According to hybrid DFT (HSE06), a defect pair of Sc substituting for Hf and Mg substituting for Hf in polar orthorhombic HfO2 (Pca21) has a binding energy (positive if they attract) (Mg_Hf(-2) + Sc_Hf(-1) → Mg_Hf–Sc_Hf(-3)) of -0.28 eV.
At the DD-RSH-CAM level, Li substituting for Sr in SrZn2O3 (Immm) (remark: further charges may be stable) shows a transition level above valence band (+1/-1) of 0.96 eV and a transition level below conduction band (+1/-1) of 3.42 eV.
At the DFT (r2SCAN) level, a ScS(10-10) slab (P63/mmc) (terminated by S (out of Sc2S) over 2 Sc (out of Sc2S) and 2 S) shows a work function of 3.11 eV.
At the hybrid DFT (HSE06) level, a CuMg2(PO4)2(001) slab (P-1) (terminated by O over O and Mg, from the bulk band edges) shows an electron affinity of 4.30 eV.
According to DFT (r2SCAN), a neutral Se-site vacancy in La2ZrN2Se2 (I4/mmm) (Se-rich) (remark: Another defect let the crystal relax to a form that is 4 meV per atom lower, so the crystal is unstable at 0 K) has a unrelaxed formation energy of 4.34 eV.
According to DFT (r2SCAN), a CaGa2(10-10) slab (P63/mmc) (terminated by Ca over Ga) has a work function of 2.26 eV.
According to r2SCAN with HSE06 band edges, interstitial O in MgAl2O4 (Cmcm) (remark: further charges may be stable) has a unpaired electrons (charge 0) of 0.00, a unpaired electrons (charge -1) of 1 and a unpaired electrons (charge -2) of 0.00.
At the r2SCAN+rVV10 level, the (100) surface of Ga3Cl7 (Pna21) (ending in half a plane of Cl over Cl) shows a surface energy of 0.14 J/m2.
At the DD-RSH-CAM level, a Cs-site vacancy in Cs2Ba3Cu2Sb2S10 (C2/m) shows a transition level above valence band (-1/-2) of 2.64 eV and a transition level below conduction band (-1/-2) of 0.45 eV.
According to r2SCAN with HSE06 band edges, N substituting for S in AgZnPS4 (Pna21) (site 4a at 0.11 0.75 0.33) (remark: further charges may be stable) has a transition level above valence band (0/-1) of 0.77 eV and a transition level below conduction band (0/-1) of 2.63 eV.
According to hybrid DFT (HSE06), a defect pair of N on a lattice site and Bi on a lattice site in diamond-cubic Ge (Fd-3m) (remark: shallow levels aren't counted) has an only stable charge of 0 e.
At the r2SCAN with HSE06 band edges level, a Si-on-S antisite defect in Ca2SiS4 (Pnma) (site 8d at 0.17 0.54 0.27, in the growth that favours it most) (remark: further charges may be stable) shows a formation energy with Fermi level in mid gap of 3.62 eV.
According to r2SCAN with HSE06 band edges, F on Se's site in Cu3SbSe3 (Pnma) (site 8d at 0.16 0.06 0.84, in the growth that favours it most) has a formation energy with Fermi level at valence band top (charge +1) of 0.77 eV and a formation energy with Fermi level at valence band top (charge -1) of 2.18 eV.
At the DFT (r2SCAN) level, Mo on W's site next to O on S's site in 2H-WS2 (P63/mmc) shows a lowest energy found relative to the nearest pair (charge 0, 3.96 Å apart) of -0.04 eV, a lowest energy found relative to the nearest pair (charge 0, 4.6 Å apart) of -0.04 eV and a lowest energy found relative to the nearest pair (charge 0, 5.06 Å apart) of -0.05 eV.
According to r2SCAN with HSE06 band edges, Tm substituting for Li in Li2TaNbO6 (R3) (site 3a at 0 0 0) (remark: further charges may be stable) has a zero phonon line (hole capture at charge +1) of 4.29 eV, a relaxation energy (hole capture at charge +1) of 0.85 eV, a mean phonon energy (hole capture at charge +1) of 91 meV, a lower bound on the Huang Rhys factor (hole capture at charge +1) of 9.3, a classical barrier to nonradiative capture (hole capture at charge +1) of 3.49 eV and an emission peak if radiative (hole capture at charge +1) of 3.44 eV.
According to DFT (r2SCAN), Y6RuO12 (R-3) has an energy above hull of 14 meV/atom, a cohesive energy of 6.70 eV/atom and a density of 5.38 g/cm³.
According to r2SCAN+rVV10, a Ba2Mg2P3(10-1) slab (C2/m) (terminated by Mg over BaP, from the bulk band edges) has an electron affinity of 2.42 eV.
At the hybrid DFT (HSE06) level, a Cs(NH3)OH(011) slab (P21/c) (terminated by H over 2 H (out of 3 H), H (out of 3 H) and NO, from the bulk band edges) shows an ionization potential of 5.31 eV.
According to r2SCAN+U, the (001) surface of AgMgNiF6 (C2/c) (ending in half a plane of Ag over 3 F) has a moment within spheres of topmost atoms (Ag) of 0.03 μB.
According to DFT (r2SCAN), a Mg2OS(010) slab (Pmmn) (terminated by Mg2OS over Mg2OS) has a filled surface states above valence top of 0.55 eV, an empty surface states below conduction bottom of 1.08 eV and a tensile surface stress averaged over directions of 1.9 N/m.
At the DFT (r2SCAN) level, Bi2NiCoO6 (P21/c) shows a magnetisation of 0.13 T and a spin polarisation at Fermi level of 25 %.
At the r2SCAN+rVV10 level, the (010) surface of C20H24N2O14Rb2 (P-1) (ending in H over 2 H) shows an outer atoms move out from slab middle (H) of 0.50 Å.
According to r2SCAN with HSE06 band edges, a N-site vacancy in ZnGa2GeN4 (I-42m) has a transition level above valence band (+3/+2) of 0.22 eV, a transition level below conduction band (+3/+2) of 2.77 eV, a transition level above valence band (+2/+1) of 0.30 eV, a transition level below conduction band (+2/+1) of 2.69 eV, a transition level above valence band (+1/0) of 2.61 eV and a transition level below conduction band (+1/0) of 0.38 eV.
According to r2SCAN with HSE06 band edges, S substituting for As in BeAs2 (C2/c) (site 8f at 0.17 0.06 0.93, in the growth that favours it most) has a formation energy with Fermi level at valence band top (charge +1) of 1.51 eV, a formation energy with Fermi level at valence band top (charge 0) of 1.92 eV and a formation energy with Fermi level at valence band top (charge -1) of 3.01 eV.
According to DFT (r2SCAN), a LaInTeO6(0001) slab (P-31c) (terminated by half a plane of La over 3 O, from the bulk band edges) has an ionization potential of 5.33 eV.
According to r2SCAN+rVV10 with HSE06 band edges, S vacancy in Zr2Se3S (Pmn21) (in the growth that favours it most) (remark: further charges may be stable) has a formation energy with Fermi level at valence band top (charge +2) of 0.45 eV, a formation energy with Fermi level at valence band top (charge +1) of 1.30 eV and a formation energy with Fermi level at valence band top (charge 0) of 2.46 eV.
At the hybrid DFT (HSE06) level, F substituting for O in ordered Hf0.5Ti0.5O2 (P-1) (site 2i at 0.22 0.08 0.88) shows a zero phonon line (hole capture at charge 0) of 3.69 eV, a relaxation energy (hole capture at charge 0) of 0.94 eV, a mean phonon energy (hole capture at charge 0) of 79 meV, a lower bound on the Huang Rhys factor (hole capture at charge 0) of 11.9, a classical barrier to nonradiative capture (hole capture at charge 0) of 2.00 eV and an emission peak if radiative (hole capture at charge 0) of 2.74 eV.
According to r2SCAN+rVV10, PdBr (R-3m) has a volume of 21.9 Å³/atom.
At the r2SCAN+rVV10 level, an In2GeSe4(110) slab (C2/m) (terminated by half a plane of Ge over Se, from the bulk band edges) shows an electron affinity of 4.73 eV.
According to PBE0, a defect pair of a H interstitial and C substituting for O in quartz (SiO2) (P3221) has a binding energy (positive if they attract) (C_O(0) + H_i(+1) → C_O–H_i(+1)) of 0.99 eV, a binding energy (positive if they attract) (C_O(-1) + H_i(+1) → C_O–H_i(0)) of 4.51 eV and a binding energy (positive if they attract) (C_O(0) + H_i(-1) → C_O–H_i(-1)) of 4.49 eV.
At the DFT (r2SCAN) level, a hexagonal CuS(10-11) slab (terminated by CuS over Cu) shows a surface energy of 0.66 J/m2.
According to hybrid DFT (HSE06), W on In's site next to Zr on In's site in bixbyite In2O3 (Ia-3) has a binding energy (positive if they attract) (Fermi level at the host's own trapped hole's level) of -0.90 eV, a binding energy (positive if they attract) (Fermi level at mid-gap) of -0.90 eV, a binding energy (positive if they attract) (Fermi level at the conduction band's bottom) of -0.40 eV and a binding energy (positive if they attract) (between neutral defects) of -0.40 eV.